Relaxed structures from a DFT study of these cases:
- an N dangling bond (backed by two Si) with added H near the interface of SiO2 on Si3N4 (model 2)
- an N dangling bond (backed by two Si) near the interface of SiO2 on Si3N4 (model 2)

They can include metastable forms and reference structures, such as a clean host or a free molecule. Learned potentials proposed many of the starting structures, and made any amorphous part.

A periodic cell (H16N81O72Si94, charge -1), relaxed in HSE06:
263
Lattice="11.3 0 0 0 11.3 0 -0.2279 0.9257 25.4412" pbc="T T T"
Si 1.501 0.644 0.139
O 9.844 2.154 0.079
O 3.094 3.397 0.149
O 10.498 9.252 0.145
H 6.275 5.015 0.409
H 2.404 9.238 0.668
N 7.209 5.171 0.767
O 10.655 6.536 0.819
O 2.91 0.931 0.942
Si 8.734 1.288 0.915
N 2.078 5.836 0.871
H 7.697 8.978 1.074
N 0.301 0.17 1.206
H 2.529 6.683 1.203
N 6.984 8.29 1.254
N 7.344 2.341 1.352
Si 0.191 9.69 1.404
Si 3.085 2.448 1.48
N 1.833 9.101 1.492
N 9.573 4.233 1.556
Si 7.291 6.617 1.678
Si 7.875 3.948 1.795
H 5.66 0.432 1.897
N 1.571 2.997 2.221
Si 1.721 4.805 2.203
Si 10.173 5.75 2.175
Si 6.008 1.775 2.393
N 9.235 0.853 2.507
N 4.488 2.724 2.482
N 5.825 6.665 2.524
Si 5.864 8.352 2.561
Si 10.806 0.104 2.781
N 8.706 6.485 2.756
N 10.821 9.741 2.923
N 0.356 5.536 3.036
N 4.314 8.94 2.958
Si 2.655 9.307 3.001
H 5.278 6.018 3.054
N 7.476 4.247 3.493
H 2.073 0.193 3.606
N 2.754 4.881 3.571
N 2.808 10.845 3.838
Si 1.096 2.45 3.884
Si 3.786 3.512 3.924
Si 8.467 1.229 3.987
N 6.792 1.727 3.967
N 0.286 0.94 4.111
N 1.932 8.217 4.134
N 6.462 8.902 4.132
Si 8.153 5.658 4.174
H 0.936 8.457 4.16
Si 1.209 5.071 4.478
N 2.653 2.416 4.599
Si 4.801 8.789 4.62
Si 6.703 3.317 4.716
N 0.34 3.634 4.903
N 9.176 2.442 5.057
N 5.045 3.747 5.064
N 9.556 5.446 5.203
N 4.233 7.21 5.204
N 8.844 11.271 5.173
N 7.011 6.394 5.259
Si 7.31 8.105 5.358
Si 2.562 7.413 5.476
N 8.985 8.212 5.541
Si 3.342 11.129 5.456
Si 10.071 3.829 5.61
Si 0.415 0.265 5.77
N 1.749 5.902 5.805
N 4.259 9.783 5.871
Si 9.47 9.829 5.88
N 11.204 9.907 5.939
N 4.274 1.101 6.214
Si 2.842 2.025 6.234
Si 5.513 6.698 6.159
N 1.971 0.504 6.338
Si 9.206 1.254 6.285
N 7.338 3.784 6.268
Si 9.562 6.772 6.374
N 6.237 8.209 6.733
Si 4.866 3.847 6.818
N 10.765 1.157 6.921
N 2.054 8.024 7.051
Si 0.508 8.8 7.127
N 3.192 3.464 7.164
N 11.008 7.202 7.159
Si 5.324 9.572 7.233
Si 7.206 5.177 7.329
N 5.453 5.447 7.309
Si 1.258 6.457 7.316
N 10.164 3.803 7.423
N 8.798 10.035 7.468
N 6.132 11.052 7.529
N 8.203 1.436 7.645
Si 5.029 1.062 7.724
Si 7.296 2.845 7.737
N 8.582 6.166 7.652
N 5.626 2.641 7.838
Si 10.83 2.366 8.126
H 9.086 9.338 8.142
Si 7.712 11.151 8.112
N 1.122 2.65 8.634
Si 2.361 3.795 8.602
Si 9.264 4.828 8.565
N 0.115 9.508 8.609
H 11.115 10.471 8.553
N 7.699 4.142 8.744
N 1.816 5.477 8.666
N 4.606 9.358 8.738
H 4.117 8.479 8.929
N 4.254 0.797 9.291
H 7.76 10.967 9.538
N 10.367 1.902 9.831
N 10.082 5.237 10.021
Si 4.491 10.521 9.952
N 3.21 3.42 10.137
Si 2.201 6.401 10.055
N 3.686 7.27 10.06
Si 0.724 2.165 10.236
Si 0.019 8.821 10.15
H 4.572 6.837 10.277
N 1.353 7.829 10.421
Si 3.561 1.765 10.516
N 9.754 8.111 10.607
H 7.061 8.411 10.601
N 1.942 1.147 10.804
N 3.077 10.068 10.937
Si 9.635 6.503 11.062
Si 2.886 8.397 11.107
N 7.854 1.56 11.231
N 0.223 10.171 11.155
N 5.754 10.712 11.151
H 7.245 2.36 11.347
N 0.711 3.515 11.261
Si 9.51 1.979 11.369
Si 8.269 8.653 11.385
Si 2.292 3.974 11.513
Si 10.699 4.5 11.505
N 8.599 10.324 11.452
Si 1.709 10.955 11.546
N 2.251 5.62 11.587
O 8.057 6.312 11.612
Si 7.284 11.345 11.729
Si 10.142 10.625 12.019
N 4.41 1.608 12.104
N 9.523 3.491 12.189
N 10.718 6.029 12.344
N 10.437 0.972 12.423
O 4.645 5.373 12.418
Si 5.101 11.368 12.587
N 3.24 7.87 12.694
Si 3.263 6.189 12.832
O 7.045 3.938 12.943
O 2.685 3.395 12.961
N 8.171 8.244 13.104
Si 7.813 6.572 13.26
N 1.557 11.21 13.294
Si 5.739 4.758 13.428
H 3.597 8.516 13.377
N 6.633 11.397 13.379
Si 3.926 2.541 13.492
Si 8.579 3.893 13.536
O 4.071 10.516 13.476
N 10.309 10.135 13.66
Si -0.052 11.569 13.811
O 6.379 6.18 13.946
N 8.877 5.492 14.12
Si 10.409 6.277 14.054
O 4.952 3.577 14.233
Si 9.182 9.045 14.266
Si 2.901 11.283 14.305
O 2.891 5.769 14.356
O 3.453 1.485 14.611
O 8.762 2.808 14.734
O 10.088 7.748 14.724
O 0.324 5.7 14.945
Si 6.931 11.002 15.028
O 8.172 9.927 15.234
O 0.062 0.891 15.27
Si 1.821 5.566 15.546
O 5.617 10.318 15.706
O 2.889 10.545 15.734
O 7.154 1.09 15.875
Si 8.28 2.215 16.171
O 1.881 4.074 16.173
Si 4.257 10.152 16.547
O 2.185 6.667 16.675
Si 10.969 0.875 16.842
O 9.429 1.35 16.935
O 4.046 8.605 16.93
O 7.821 3.513 17.058
O 3.041 2.045 17.35
Si 1.787 3.046 17.415
O 9.007 5.966 17.415
O 0.482 2.105 17.472
O 10.666 8.085 17.537
O 0.049 10.713 17.475
Si 2.958 7.673 17.68
O 4.338 11.084 17.857
Si 7.896 4.88 17.952
O 6.406 5.553 18.072
Si 0.239 9.272 18.244
Si 10.095 6.775 18.322
O 1.792 8.682 18.31
Si 3.768 1.149 18.471
O 3.945 6.773 18.646
O 1.775 3.881 18.787
O 0.079 5.882 18.776
O 4.968 2.062 19.043
Si 5.254 5.941 19.18
O 8.485 4.554 19.415
O 2.735 0.805 19.682
Si 0.828 4.787 19.723
O 9.382 7.319 19.675
O 10.85 9.478 19.718
O 4.686 4.561 19.811
O 8.768 2.119 20.115
Si 4.95 3.063 20.316
O 10.92 3.867 20.333
Si 9.316 3.642 20.449
O 6.003 6.735 20.385
Si 9.871 8.528 20.635
O 1.878 5.438 20.769
O 6.436 11.77 20.794
Si 7.478 1.697 21.009
O 6.424 2.958 20.99
Si 2.942 1.138 21.262
O 3.733 2.582 21.302
O 8.536 9.19 21.269
O 10.794 7.954 21.828
O 8.887 4.021 21.946
O 3.988 11.351 21.876
O 1.517 1.087 22.025
Si 5.909 6.512 22.001
Si 2.657 6.036 22.089
Si 5.576 11.333 22.14
O 4.283 6.258 22.206
O 2.105 7.549 22.174
O 8.169 1.333 22.43
O 6.115 9.866 22.405
O 6.631 5.208 22.587
Si 7.534 9.119 22.566
O 1.111 9.919 22.557
O 6.877 7.632 22.713
Si 0.813 8.351 22.678
Si 0.795 11.394 23.124
Si 7.914 4.44 23.177
O 2.145 5.052 23.257
O 10.487 11.529 23.383
O 5.89 0.95 23.456
Si 7.356 1.578 23.816
O 8.396 9.824 23.763
O 7.24 3.175 23.937
O 8.885 5.206 24.211
O 0.561 7.967 24.204
O 1.046 2.833 24.544
Si 9.378 10.951 24.485
O 1.544 11.629 24.538
Si 1.557 4.373 24.601
N 0.146 5.264 25.076
N 8.262 12.209 25.124
Si 9.855 4.677 25.431
Si 0.412 6.945 25.417

A periodic cell (H16N81O72Si94, charge +1), relaxed in HSE06:
263
Lattice="11.3 0 0 0 11.3 0 -0.2279 0.9257 25.4412" pbc="T T T"
Si 1.531 0.668 0.114
O 9.864 2.134 0.108
O 3.103 3.399 0.133
O 10.444 9.295 0.164
H 6.308 5.002 0.33
H 2.361 9.144 0.689
N 7.205 5.171 0.766
O 10.665 6.548 0.82
Si 8.703 1.281 0.872
N 2.077 5.818 0.866
H 7.613 8.993 0.934
O 2.907 0.937 0.979
H 2.647 6.611 1.126
N 0.345 0.187 1.238
N 6.957 8.292 1.235
Si 0.188 9.73 1.33
N 7.347 2.341 1.356
Si 3.086 2.48 1.466
N 1.783 9.098 1.52
N 9.578 4.226 1.555
Si 7.278 6.622 1.655
Si 7.88 3.955 1.788
H 5.643 0.441 1.882
N 1.571 3.003 2.225
Si 1.71 4.816 2.206
Si 10.169 5.75 2.16
Si 6 1.782 2.377
N 9.21 0.82 2.496
N 4.481 2.727 2.484
N 5.808 6.678 2.514
Si 5.861 8.364 2.549
N 8.695 6.486 2.737
Si 10.824 0.216 2.767
N 10.734 9.793 2.884
N 0.347 5.545 3.041
N 4.285 8.927 2.954
Si 2.629 9.277 3.012
H 5.296 6.036 3.084
H 2.796 0.345 3.232
N 7.473 4.242 3.487
N 2.742 4.879 3.581
N 2.786 10.835 3.832
Si 1.107 2.462 3.888
Si 3.782 3.517 3.927
Si 8.436 1.208 3.99
N 6.776 1.718 3.958
N 0.269 0.966 4.118
N 6.439 8.925 4.115
Si 8.153 5.66 4.159
N 1.918 8.271 4.2
H 0.934 8.51 4.31
Si 1.195 5.079 4.486
N 2.662 2.395 4.597
Si 4.79 8.783 4.635
Si 6.695 3.311 4.7
N 0.335 3.631 4.907
N 9.138 2.448 5.069
N 5.045 3.747 5.064
N 9.546 5.445 5.202
N 7.003 6.405 5.217
N 4.224 7.198 5.191
N 8.832 11.269 5.169
Si 7.302 8.112 5.334
Si 2.563 7.408 5.513
N 8.976 8.218 5.523
Si 3.327 11.126 5.494
Si 10.073 3.84 5.629
Si 0.395 0.269 5.774
N 1.736 5.906 5.812
N 4.223 9.767 5.884
Si 9.455 9.826 5.896
N 11.197 9.899 5.912
Si 5.522 6.687 6.134
N 4.253 1.099 6.225
Si 2.822 2.03 6.249
N 1.951 0.495 6.34
Si 9.185 1.236 6.309
N 7.357 3.754 6.259
Si 9.55 6.778 6.375
N 6.22 8.209 6.698
Si 4.84 3.844 6.816
N 10.752 1.166 6.91
N 2.045 8.023 7.066
Si 0.498 8.797 7.138
N 3.177 3.471 7.16
N 10.998 7.206 7.152
Si 5.316 9.562 7.246
N 5.47 5.43 7.281
Si 1.246 6.45 7.336
N 10.154 3.801 7.425
Si 7.211 5.169 7.359
N 8.805 10.048 7.474
N 6.133 11.047 7.486
N 8.573 6.163 7.648
Si 5.028 1.047 7.734
N 8.19 1.424 7.663
N 5.626 2.64 7.812
Si 7.298 2.831 7.764
Si 10.826 2.364 8.142
Si 7.693 11.132 8.128
H 9.247 9.475 8.183
N 1.127 2.631 8.618
Si 2.353 3.791 8.619
Si 9.271 4.835 8.583
N 0.075 9.503 8.604
H -0.052 10.505 8.604
N 7.697 4.14 8.744
N 1.81 5.473 8.669
N 4.638 9.349 8.758
H 4.174 8.455 8.976
N 4.274 0.793 9.29
H 7.725 10.938 9.549
N 10.366 1.904 9.823
N 10.083 5.24 10.021
Si 4.508 10.515 9.977
N 3.216 3.417 10.13
Si 2.205 6.398 10.064
N 3.696 7.263 10.054
Si 0.726 2.154 10.24
Si 0.015 8.813 10.164
H 4.564 6.818 10.319
N 1.361 7.83 10.405
Si 3.571 1.764 10.529
N 9.757 8.107 10.602
H 7.068 8.415 10.592
N 1.951 1.138 10.791
N 3.081 10.064 10.927
Si 9.635 6.505 11.076
Si 2.892 8.395 11.109
N 0.232 10.173 11.143
N 7.854 1.562 11.227
N 0.717 3.521 11.235
N 5.764 10.714 11.16
Si 9.51 1.98 11.379
H 7.253 2.359 11.408
Si 8.27 8.657 11.387
N 8.607 10.33 11.435
Si 2.297 3.974 11.517
Si 10.705 4.501 11.516
N 2.256 5.619 11.588
O 8.058 6.316 11.61
Si 1.716 10.952 11.554
Si 7.295 11.347 11.751
Si 10.15 10.628 12.014
N 4.418 1.608 12.102
N 9.527 3.493 12.189
N 10.724 6.03 12.344
N 10.46 0.975 12.406
O 4.645 5.368 12.412
Si 5.109 11.37 12.601
N 3.247 7.867 12.689
Si 3.269 6.187 12.842
O 7.051 3.939 12.937
O 2.682 3.381 12.955
N 8.175 8.25 13.1
Si 7.813 6.578 13.263
N 1.563 11.207 13.292
Si 5.742 4.758 13.426
H 3.595 8.515 13.377
N 6.641 11.4 13.388
Si 3.929 2.54 13.498
Si 8.581 3.896 13.544
O 4.071 10.512 13.469
N 10.306 10.143 13.651
Si -0.046 11.569 13.815
O 6.378 6.183 13.938
N 8.88 5.497 14.115
Si 10.413 6.28 14.064
O 4.955 3.578 14.228
Si 9.184 9.05 14.27
Si 2.906 11.275 14.312
O 2.892 5.764 14.356
O 3.461 1.478 14.608
O 8.765 2.807 14.731
O 10.094 7.755 14.721
O 0.329 5.699 14.944
Si 6.934 11.003 15.046
O 8.177 9.929 15.236
O 0.066 0.887 15.271
Si 1.823 5.564 15.553
O 5.615 10.32 15.709
O 2.893 10.537 15.737
O 7.156 1.094 15.88
Si 8.284 2.216 16.175
O 1.883 4.071 16.171
Si 4.259 10.147 16.558
O 2.187 6.667 16.676
Si 10.972 0.873 16.847
O 9.433 1.35 16.934
O 4.05 8.601 16.938
O 7.824 3.514 17.057
O 3.048 2.048 17.347
Si 1.79 3.044 17.413
O 9.001 5.967 17.418
O 0.487 2.101 17.473
O 10.659 8.088 17.543
O 0.049 10.711 17.48
Si 2.958 7.672 17.685
O 4.334 11.081 17.866
Si 7.891 4.879 17.951
O 6.399 5.547 18.069
Si 0.24 9.27 18.246
Si 10.09 6.775 18.321
O 1.79 8.678 18.314
Si 3.765 1.15 18.47
O 3.939 6.769 18.655
O 1.776 3.878 18.788
O 0.073 5.879 18.772
O 4.964 2.057 19.057
Si 5.251 5.939 19.175
O 8.473 4.549 19.419
O 2.72 0.818 19.682
Si 0.822 4.783 19.712
O 9.382 7.312 19.684
O 10.857 9.473 19.728
O 4.69 4.563 19.827
O 8.769 2.11 20.119
Si 4.948 3.063 20.322
O 10.916 3.866 20.336
Si 9.314 3.638 20.442
O 6.008 6.732 20.381
Si 9.866 8.528 20.63
O 1.871 5.438 20.764
O 6.432 11.754 20.791
Si 7.472 1.685 20.996
O 6.42 2.944 21.007
Si 2.939 1.147 21.255
O 3.733 2.584 21.317
O 8.53 9.198 21.265
O 8.886 4.01 21.95
O 10.771 7.967 21.852
O 3.969 11.344 21.871
O 1.521 1.105 22.05
Si 5.904 6.509 21.989
Si 2.657 6.047 22.061
Si 5.556 11.325 22.124
O 4.278 6.264 22.205
O 2.098 7.557 22.167
O 8.155 1.319 22.431
O 6.101 9.865 22.42
Si 7.518 9.111 22.544
O 6.618 5.207 22.602
O 1.107 9.925 22.567
O 6.872 7.625 22.712
Si 0.807 8.355 22.667
Si 0.789 11.399 23.111
Si 7.905 4.432 23.162
O 2.142 5.077 23.252
O 5.859 0.95 23.449
O 10.482 11.537 23.396
Si 7.318 1.58 23.791
O 8.38 9.813 23.763
O 7.24 3.174 23.956
O 8.874 5.183 24.221
O 0.579 7.988 24.213
Si 9.336 10.961 24.442
O 1.057 2.847 24.546
Si 1.563 4.398 24.58
O 1.51 11.618 24.564
N 0.145 5.264 25.084
N 8.228 12.206 25.114
Si 9.855 4.667 25.421
Si 0.414 6.949 25.403

A periodic cell (H17N81O72Si94), relaxed in r2SCAN:
264
Lattice="11.3 0 0 0 11.3 0 -0.2279 0.9257 25.4412" pbc="T T T"
Si 1.511 0.652 0.136
O 9.859 2.134 0.093
O 3.105 3.381 0.116
O 10.483 9.25 0.109
H 6.31 5.019 0.364
N 7.237 5.171 0.746
H 2.42 9.158 0.675
O 10.673 6.545 0.813
Si 8.708 1.284 0.893
N 2.093 5.821 0.856
H 7.625 9.002 0.919
O 2.904 0.927 0.968
N 0.321 0.147 1.235
H 2.607 6.643 1.157
N 6.974 8.291 1.207
N 7.338 2.342 1.345
Si 0.222 9.693 1.288
Si 3.09 2.469 1.464
N 1.825 9.088 1.493
N 9.587 4.226 1.553
Si 7.309 6.625 1.644
Si 7.882 3.948 1.786
H 5.662 0.429 1.908
N 1.568 3.002 2.208
Si 1.728 4.819 2.205
Si 10.186 5.745 2.163
Si 6.005 1.779 2.395
N 9.209 0.834 2.502
N 4.486 2.73 2.477
N 5.848 6.663 2.502
Si 5.868 8.351 2.528
N 8.729 6.513 2.739
Si 10.798 0.186 2.764
N 10.795 9.761 2.827
N 4.309 8.907 2.919
N 0.365 5.558 3.036
Si 2.67 9.307 3
H 5.351 6.022 3.089
H 10.117 9.127 3.22
H 2.635 0.373 3.275
N 7.488 4.258 3.484
N 2.76 4.889 3.572
N 2.809 10.85 3.822
Si 1.1 2.449 3.88
Si 3.793 3.524 3.928
Si 8.451 1.228 4.003
N 6.786 1.74 3.97
N 0.271 0.94 4.104
N 6.466 8.933 4.094
Si 8.165 5.676 4.16
N 1.951 8.272 4.178
H 0.986 8.565 4.316
Si 1.214 5.082 4.484
N 2.66 2.409 4.588
Si 4.805 8.801 4.596
Si 6.71 3.339 4.723
N 0.344 3.636 4.896
N 9.18 2.444 5.051
N 5.05 3.767 5.063
N 9.565 5.463 5.196
N 7.014 6.426 5.211
N 4.249 7.214 5.187
N 8.838 11.264 5.19
Si 7.311 8.132 5.329
Si 2.588 7.42 5.5
N 8.995 8.241 5.524
Si 3.34 11.142 5.454
Si 10.075 3.841 5.609
Si 0.415 0.27 5.774
N 1.756 5.913 5.808
N 4.249 9.785 5.854
N 11.195 9.906 5.925
Si 9.451 9.844 5.96
Si 5.535 6.709 6.145
N 4.271 1.114 6.207
Si 2.835 2.034 6.239
N 1.966 0.505 6.342
Si 9.203 1.269 6.293
N 7.352 3.802 6.274
Si 9.564 6.785 6.378
N 6.249 8.232 6.709
Si 4.857 3.867 6.822
N 10.763 1.161 6.919
N 2.066 8.034 7.062
Si 0.522 8.814 7.141
N 3.184 3.482 7.154
N 11.011 7.218 7.159
Si 5.323 9.583 7.225
N 5.46 5.467 7.306
Si 1.261 6.462 7.327
N 10.173 3.814 7.418
Si 7.207 5.179 7.368
N 8.791 10.032 7.535
N 6.133 11.066 7.493
N 8.2 1.442 7.649
Si 5.027 1.071 7.723
Si 7.295 2.853 7.746
N 8.58 6.18 7.653
N 5.622 2.655 7.832
Si 10.838 2.374 8.131
Si 7.691 11.165 8.136
H 9.064 9.33 8.213
N 1.131 2.647 8.631
Si 2.364 3.801 8.61
Si 9.278 4.841 8.574
N 0.129 9.534 8.61
H 11.134 10.501 8.565
N 1.815 5.483 8.669
N 4.618 9.366 8.734
N 7.711 4.145 8.759
H 4.143 8.475 8.934
N 4.265 0.803 9.29
H 7.693 11.006 9.559
N 10.363 1.907 9.825
N 10.099 5.254 10.016
Si 4.495 10.523 9.96
N 3.22 3.432 10.138
Si 2.2 6.408 10.064
N 3.691 7.274 10.058
Si 0.723 2.165 10.241
Si 0.02 8.835 10.156
H 4.57 6.834 10.297
N 1.354 7.839 10.415
Si 3.573 1.776 10.523
N 9.75 8.123 10.59
H 7.064 8.427 10.588
N 1.948 1.153 10.802
N 3.075 10.073 10.931
Si 9.637 6.517 11.062
Si 2.891 8.405 11.11
N 7.842 1.579 11.23
N 0.221 10.183 11.161
N 5.752 10.715 11.161
N 0.714 3.525 11.252
Si 9.5 1.996 11.371
H 7.233 2.377 11.376
Si 8.267 8.673 11.38
N 8.601 10.344 11.443
Si 2.295 3.982 11.522
Si 10.708 4.516 11.513
N 2.248 5.628 11.594
O 8.058 6.315 11.609
Si 1.711 10.963 11.551
Si 7.283 11.36 11.74
Si 10.14 10.645 12.025
N 4.415 1.619 12.112
N 9.519 3.513 12.182
N 10.722 6.049 12.346
N 10.438 0.995 12.422
O 4.641 5.369 12.414
Si 5.102 11.375 12.601
N 3.245 7.878 12.697
Si 3.265 6.195 12.841
O 7.039 3.936 12.948
O 2.675 3.394 12.969
N 8.17 8.261 13.101
Si 7.807 6.586 13.26
N 1.555 11.223 13.297
Si 5.735 4.763 13.435
H 3.59 8.524 13.389
N 6.637 11.407 13.39
Si 3.924 2.549 13.508
Si 8.577 3.9 13.54
O 4.065 10.522 13.482
N 10.3 10.16 13.67
Si -0.054 11.592 13.819
O 6.37 6.194 13.942
N 8.871 5.502 14.121
Si 10.406 6.286 14.063
O 4.945 3.59 14.252
Si 9.179 9.059 14.276
Si 2.894 11.287 14.318
O 2.894 5.774 14.363
O 3.455 1.489 14.626
O 8.767 2.801 14.726
O 10.088 7.76 14.731
O 0.319 5.696 14.95
Si 6.925 11.007 15.043
O 0.08 0.92 15.276
O 8.168 9.932 15.252
Si 1.818 5.558 15.55
O 5.605 10.322 15.709
O 2.874 10.543 15.746
O 7.138 1.099 15.887
Si 8.278 2.214 16.168
O 1.884 4.057 16.157
Si 4.247 10.143 16.554
O 2.173 6.653 16.689
Si 10.97 0.884 16.849
O 9.424 1.342 16.931
O 4.043 8.589 16.918
O 7.821 3.515 17.054
O 3.035 2.018 17.328
Si 1.792 3.036 17.406
O 9.009 5.966 17.4
O 0.47 2.117 17.497
O 10.669 8.092 17.529
O 0.056 10.719 17.474
Si 2.955 7.667 17.682
Si 7.896 4.884 17.943
O 4.326 11.062 17.879
O 6.404 5.557 18.061
Si 0.245 9.276 18.24
Si 10.105 6.771 18.302
O 1.796 8.685 18.316
Si 3.757 1.14 18.466
O 0.094 5.872 18.74
O 3.94 6.774 18.66
O 1.813 3.878 18.779
O 4.954 2.06 19.043
Si 5.258 5.945 19.174
O 8.479 4.557 19.415
O 2.708 0.823 19.68
Si 0.843 4.782 19.694
O 9.4 7.298 19.673
O 10.857 9.475 19.722
O 4.693 4.568 19.822
O 8.777 2.109 20.099
Si 4.952 3.065 20.314
O 10.932 3.862 20.309
Si 9.326 3.636 20.429
O 6.02 6.741 20.376
Si 9.874 8.518 20.626
O 1.883 5.449 20.745
O 6.435 11.754 20.772
Si 7.481 1.682 20.983
O 6.431 2.946 20.986
O 8.53 9.185 21.25
Si 2.937 1.152 21.255
O 3.737 2.59 21.313
O 10.783 7.956 21.844
O 8.907 4.002 21.94
O 3.972 11.344 21.859
O 1.521 1.115 22.049
Si 5.916 6.502 21.987
Si 2.663 6.038 22.061
Si 5.563 11.319 22.111
O 4.288 6.252 22.198
O 2.11 7.553 22.169
O 8.165 1.313 22.416
O 6.098 9.85 22.386
Si 7.521 9.105 22.538
O 1.113 9.929 22.545
O 6.635 5.192 22.572
O 6.885 7.615 22.718
Si 0.817 8.357 22.666
Si 0.789 11.401 23.109
Si 7.921 4.427 23.157
O 2.14 5.047 23.231
O 5.873 0.937 23.437
O 10.478 11.541 23.367
O 8.38 9.815 23.747
Si 7.336 1.569 23.79
O 7.245 3.166 23.934
O 8.886 5.187 24.208
O 0.586 7.998 24.211
Si 9.35 10.955 24.436
O 1.034 2.829 24.551
Si 1.559 4.376 24.574
O 1.504 11.611 24.561
N 0.15 5.265 25.06
N 8.243 12.199 25.112
Si 9.862 4.666 25.42
Si 0.427 6.947 25.399
